Computed values

RPBE-D3//r2SCAN+rVV10 run on HfCp(NMe2)3 adsorbed on amorphous Si2N2O with 1.7 NH2, 3.4 OH and 3.4 NH per nm², coverage 0.85 per nm², intact (remark: not checked against measurements; one small patch, and a learned potential made the glass; the surface is metastable, as it has a lower form) finished: binding energy to the surface (negative if bound) = -0.99 eV
r2SCAN+rVV10 run on clean GaN(000-1)-2×2 with Ga adatoms, reaction H2O(g) → OH* + H* (dissociative adsorption; OH goes to the Ga adatom and H to the N rest atom) at an adatom and the nearest rest atom (bare Ga and bare N), 1.05 nm² cell (remark: this method missed its lab check on barriers; no saddle was found) finished: forward barrier from the beginning of the reaction path = 0.00 eV
r2SCAN on r2SCAN+rVV10 geometries run on substrate-free Hf₀.₅Zr₀.₅O₂ film 6 cation layers thick, cut parallel to the (001) plane of the monoclinic P21/c crystal, Hf and Zr in alternate planes, with 1 NH3 taken up on each face per 27 Å² cell (remark: not checked against measurements) finished: surface energy per unit area (mean of both faces, relative to the crystal and free NH3 at 0 K) = 0.84 J m-2, relative energy (references: bulk monoclinic P21/c and free NH₃, 0 K) = 231.9 meV per cation, bulk energy of the parent phase with respect to monoclinic P21/c bulk = 0.3 meV per cation, adsorption energy per NH₃ relative to the bare film (negative if favorable) = -1.383 eV
r2SCAN+rVV10 run on ZrCl₄ adsorbed on non-crystalline SiO₂ after drying, with strained, exposed Si atoms and 1.4 free OH per square nanometre, coverage 0.69 per nm², reacted: split into ZrCl3 (on O) and Cl (on Si), 1 Zr-Cl bond opened (remark: this method missed its lab check; one small patch, and a learned potential made the glass; the surface is metastable, as it has a lower form; other products may be lower) finished: reaction energy for chemisorption from the gas, with reaction at the surface (negative = exothermic) = -2.93 eV
PBEsol ΔSCF on r2SCAN geometries run on orthorhombic-phase Hf₀.₅Zr₀.₅O₂ layer contacted on both sides by W(001), with oxygen added at 6.0 atoms nm⁻², O atom (bonded to 1 W at 2.02 Å and 2 Hf at 2.11 to 2.32 Å; 1.7 Å into the orthorhombic Hf0.5Zr0.5O2 from the electrode's outer plane that the polarization points away from) in a stack (remark: atoms' shifts narrowly missed their lab check; one small model of the interface; the stack has a lower, rebuilt form; the shift's zero is unsure by a few tenths of an eV) finished: O 1s XPS chemical shift referenced to the mean line of atoms 3 to 5.5 Å from the metal in orthorhombic Hf₀.₅Zr₀.₅O₂ = -0.59 eV, initial-state part of the O 1s shift (relative to the mean line 3 to 5.5 Å from the metal in the orthorhombic Hf0.5Zr0.5O2) = 0.03 eV, final-state (screening) part of the O 1s shift (relative to the mean line 3 to 5.5 Å from the metal in the orthorhombic Hf0.5Zr0.5O2) = -0.62 eV
RPBE run on Fe4 cluster on W(110), lowest form found, unreacted with the surface (remark: the same calculation in r2SCAN+rVV10 missed its lab check) finished: island binding energy per atom with respect to well-separated adatoms (> 0 if bound) = 0.16 eV, adatom detachment energy (one atom, final state an isolated adatom) = 0.34 eV, E_form per atom (vs. bulk metal) = 0.07 eV, mean adsorption energy per atom relative to free atoms (positive = exothermic) = 4.20 eV, dissociation energy into adsorbed 2-atom and 2-atom clusters = 0.38 eV
rev-vdW-DF2 run on Mo(110) surface reaction step Al(CH₃)₃(s) + MoF₆(s) → Al(CH₃)₃F(s) + MoF₅(s), with (s) denoting an adsorbed surface species (remark: this method missed its lab check; an adsorbed state has a lower form, perhaps behind a barrier; only an estimate, as no saddle converged; the top lies below the separated reactants or products) finished: activation energy relative to the separately adsorbed reactants = -0.63 eV
r2SCAN with spin–orbit coupling run on LaPtSi₂ (#63), r2SCAN structure, axes c < a < b finished: specific Sharvin conductance, (111) plane = 0.449 ×10¹⁵ S/m²
ωB97M-V//ωB97X-D3(BJ) run on cleavage of the SnH–I bond in gas-phase SnHI (remark: not checked against measurements) finished: 0 K bond dissociation energy = 2.58 eV
DFT-r2SCAN run on amorphous InGaZnO4 (cooled at 3 K/ps), Zn atom (neighbours O at 1.98, 2.00, 2.01 and 2.09 Å; H at 1.81 Å; nearest metal Zn at 2.78 Å; 1.81 Å from the defect) at interstitial H (charge 0; as H on metal; nearest metals Zn at 1.8 Å, Zn at 1.9 Å, In at 2.5 Å, Ga at 2.8 Å and Zn at 3.4 Å) (remark: a learned potential made the glass; the structure isn't a minimum in HSE06; this form is never the stable one in HSE06) finished: s-like net spin within the atom's PAW radius = -0.008 electrons, α minus β p-electron population in the atom's PAW sphere = -0.001 electrons, d spin density integrated over the atom's PAW sphere = 0.073 electrons
transition-state theory on r2SCAN+rVV10 run on hydroxylated monoclinic ZrO₂ (1̄11) surface with a bridging OH density of 4.5 nm⁻², reaction O-H* + Hf(NMe2)4 → O-Hf(NMe2)3* + HNMe2 (Hf(NMe2)4 = tetrakis(dimethylamido)hafnium) at a full inhibitor layer of aniline (bound by aniline + OH* → C6H6N* + H2O; 2.3 per nm²), 1.33 nm² cell, gas at 10 Pa (remark: not checked against measurements; from a constrained structure, not a true saddle; the top may be a constrained point on the way into the layer; with estimated vibrations) finished: common logarithm of the net per-site reaction rate in s⁻¹ at 150 °C, competition from other reactions ignored = 2.7, common logarithm of the net per-site reaction rate in s⁻¹ at 250 °C, competition from other reactions ignored = 1.5, common logarithm of the net per-site reaction rate in s⁻¹ at 350 °C, competition from other reactions ignored = 0.8
rev-vdW-DF2 run on Al(C2H5)Cp adsorbed on Al/Sc-terminated Al3Sc(111) (remark: some starts fell apart, so it may be short-lived) finished: net QTAIM charge on the adsorbate = -0.47 e, ΔΦ upon adsorption (1 adsorbate per 1.16 nm²) = -0.42 eV, top harmonic vibrational frequency of the adsorbed species = 3131 cm^-1
DD-r2SCAN run on monoclinic hafnium dioxide (#14), point defect Cuᵢ, net spin 1 μB at charge +2 and 0 μB at charge +1 finished: (2+/1+) charge transition level above the VBM = 3.05 eV, (2+/1+) charge transition level below the CBM = 3.53 eV
r2SCAN+rVV10 run on bare TiN(100) surface, reaction [C6H4N3]* + Ru(EtCp)2 → EtCp* + [C6H4N3]Ru(EtCp)* (Ru(EtCp)2 = bis(ethylcyclopentadienyl)ruthenium) at a full inhibitor layer of benzotriazole (bound by benzotriazole → C6H4N3* + ½ H2; 5.0 per nm²), 1.78 nm² cell (remark: not checked against measurements; a surface atom is drawn up, over an unknown barrier; from a constrained structure, not a true saddle; its electronic state is in doubt) finished: transition-state energy relative to the separated reactants = 12.15 eV, activation barrier from the adsorbed state = 12.83 eV
RPBE//rev-vdW-DF2 run on Al(CH₃)₂(a) → Al(CH₃)(a) + CH₃(a) on the ruthenium (101̄1) surface (remark: this method puts whole depositions too far uphill) finished: ΔE of reaction with adsorbates at infinite separation = -0.74 eV
r2SCAN + transition-state theory with r2SCAN vibrations run on iridium monosilicide (IrSi) (#62), 0.2 at.% excess Ir (remark: this method missed its lab check on diffusion in compounds; the perfect crystal would probably distort at 0 K; the crystal distorts easily, so it may depend on the cell; may not be converged with the cell's size; a lower path may exist) finished: Arrhenius activation energy of the b-axis mass-transport diffusion coefficient of complete formula units (not a tracer coefficient) at 300 °C = 2.17 eV, log10 Db of whole formula units (Db in cm²/s, net transport along b, not tracer) at 100 °C = -33.9, log10 Db of whole formula units (Db in cm²/s, net transport along b, not tracer) at 300 °C = -23.7, log10 Db of whole formula units (Db in cm²/s, net transport along b, not tracer) at 400 °C = -20.9, frequency factor of the diffusion coefficient for net transport of entire formula units in the b direction (not tracer diffusion) = 3e-05 cm²/s, b-axis activation volume for net diffusive transport of whole formula units (not tracer diffusion) = 0.72 atomic volumes
rev-vdW-DF2 on r2SCAN+rVV10 geometries run on Si₃₆F₈O₆₈ model of FSG (SiOF) containing 7 atom % F, reaction Si-F + H2 → Si-H + HF of one molecule with one Si-F bond, at one 1.59 Å bond picked for a low transition state, with the attacked Si bonded to F at 1.59, O at 1.60, O at 1.60 and O at 1.62 Å, and the leaving F to 1 Si (remark: barely checked against measurements; the glass is a bond-switching model; probably about 0.2 eV too low, to judge by coupled cluster on molecules) finished: E(TS) − E(free molecule) − E(empty glass) = 2.35 eV, activation energy relative to the molecule's lowest-energy state next to the bond = 2.48 eV
r2SCAN+rVV10 run on OH-terminated amorphous Ta₂O₅ (4.7 OH nm⁻²), reaction O-H* + Hf(OiPr)4 → O-Hf(OiPr)3* + iPrOH (Hf(OiPr)4 = tetraisopropoxohafnium), 1.27 nm² cell (remark: one patch of a glass that a learned potential made; the path is probably at a poor site; the slab has a lower form) finished: d_Hf-O (new bond, product state) = 2.09 Å
DFT-HSE06 run on wurtzite GaN carrying Mg on the cation sublattice at 8.33% site occupancy and O on the anion sublattice at 8.33% site occupancy, stress-free, one quasi-random Ga44Mg4N44O4 cell (remark: not checked against measurements) finished: longitudinal bulk acoustic wave velocity along the c axis, open circuit = 8.02 km s⁻¹
PBE0-D4//rev-vdW-DF2 run on solid Ti(C7H9N)Br4 (C7H9N has SMILES Cc1cccc(C)n1), molecular crystal, space group C2, 2 formula units per primitive cell (remark: the same calculation in rev-vdW-DF2 missed its lab check on differences between like compounds) finished: static sublimation energy without vibrational contributions = 115.9 kJ/mol, enthalpy of sublimation at 298 K = 111.6 kJ/mol, D4 dispersion correction to the static sublimation energy = 107.6 kJ/mol
DFT-r2SCAN run on interstitial H in a non-crystalline In-Ga-Zn mixed oxide (In:Ga:Zn = 3:1:1 by moles of metal), charge +1, as a hydroxyl whose O is bonded to Zn at 1.97 Å, In at 2.20 Å, with the next O 1.73 Å from H (remark: a learned potential made the glass; this method's wavenumbers just missed their lab check) finished: harmonic wavenumber of the O–H stretching mode = 3262 cm^-1, length of the O–H bond = 0.988 Å, q_Bader(H) = 0.61 e
rev-vdW-DF2 run on Ni2Si (Pnma), (111) surface, outer planes as cut: Si/Ni2/Si/Si at depths of 0.0/0.2/0.4/0.6 Å, axes: 5.0 × 3.7 × 7.0 Å (remark: not checked against measurements) finished: surface energy per unit area (at mid-range chemical potentials) = 2.29 J m-2, surface energy per unit area (Si-poor limit) = 2.36 J m-2, surface energy per unit area (Si-rich limit) = 2.22 J m-2
DFT-PBEsol run on B2 ScPt (Pm-3m), r2SCAN structure (remark: the lattice has imaginary phonons at 295 K in one or more functionals) finished: ρλ at constant λ = 7.34 ×10⁻¹⁶ Ω m²
scalar-relativistic ωB97M-V run on N–N pair (neutral atoms, isolated), lowest electronic state found, classical scattering by the repulsive part of the potential, by centre-of-mass energy (remark: not checked against measurements) finished: cross section for momentum transfer at an energy of 100 eV = 1.10 Å², cross section for momentum transfer at an energy of 300 eV = 0.629 Å², cross section for momentum transfer at an energy of 1000 eV = 0.235 Å², cross section for momentum transfer at an energy of 3000 eV = 0.0776 Å²